First-principles data

* Co3 Ge1 Pd1 Si3 in R3, #146: GGA-PBEsol formation energy -0.51 eV per atom
* Na2 O4 Se1 in Fddd, #70: DFT-LDA formation energy -1.60 eV per atom; vs experimental value: formation enthalpy -254 kcal/mol (291 K)